First-principles data

## 3C-SiC in F-43m, Ni on C's site
r²SCAN results
remark: this charge state isn't settled
Bader charge of the Ni atom (defect charge +2): -0.80 e
Bader charge of the Ni atom (defect charge 0): -1.82 e

## adsorbed O2 on Ru(0001) with preadsorbed C2H5 at 2.9 per nm², surface cell area 1.02 nm²
RPBE//rev-vdW-DF2 results
remark: the same calculation in rev-vdW-DF2 missed its lab check on clean surfaces; an adsorbed state may be short-lived; it may split as it lands; the search may have missed a lower arrangement of the layer
adsorption energy (negative if bound): -1.35 eV

## the reaction cyclo[CH(O)CH2CH2CHCHCH]* → chd* + O* on Mo(110), chd: 1,3-cyclohexadiene
r²SCAN+rVV10//rev-vdW-DF2 results
remark: the same calculation in rev-vdW-DF2 missed its lab check
activation barrier from the adsorbed reactant: 0.39 eV

## 6-fold site of α-AlF3(01-12), ligand transfer F* + Si(CH3)4 → CH3* + SiF(CH3)3, which hands CH3 to a top Al atom (originally bonded to 6 F), 1.92 nm² surface cell
r²SCAN+rVV10 results
remark: this method missed its lab check on barriers; a lower path may exist; the product has a lower form
overall barrier (largest rise from any state to a later one, desorption included): 2.65 eV

## bare Cu(111), RuO4 adsorbed on a full inhibitor layer of methanethiol (bound by MeSH → CH3S* + ½ H2; 6.1 per nm²), 1.48 nm² cell, gas at 10 Pa
transition-state theory on r²SCAN+rVV10 results
remark: not checked against measurements; the adsorbed precursor is ionized, so this holds only at about one per cell; with estimated vibrations
log10 of the equilibrium fractional coverage by the intact molecule, ignoring reactions (250 °C): -3.1

## a shorted capacitor of tetragonal (P4mm) PbTiO3 (001) between Rh-ended RhAl(001) electrodes, 17 cation planes thick, ending in TiO2, CsCl-type RhAl strained to fit the film, abrupt single-domain model
r²SCAN+rVV10 results
remark: not checked against measurements; the electrode is strained by up to 7.8%
out-of-plane strain in the film's middle (relative to the bulk at the same in-plane lattice): -2.0 %

## hydroxylated monoclinic HfO2(-111), with 2.3 terminal OH and 2.3 bridging OH per nm², band of the Hf-Cl stretch of Cl bonded to Hf (one mode per cell) at the reacting site before the step (O)2HfCl2* + H2O → (O)2HfCl(OH)* + HCl (earlier: HfCl4 binds at O-H and loses Cl as HCl, then the grafted group loses Cl as HCl to another O-H), 1.3 nm² cell
rev-vdW-DF2 results
mean length of the stretching bonds: 2.352 Å

## polar Pca2₁ phase of ZrO2 with 3.12 cat.% Be and compensating vacancies on 1.56% of O sites, zero stress, single Zr31BeO63 SQS, single domain, axis 1 ∥ long axis, axis 3 ∥ P (fluorite reference)
PBEsol results
remark: not checked against measurements
elastic constant C44: 71 GPa
elastic constant C55: 56 GPa
elastic constant C66: 107 GPa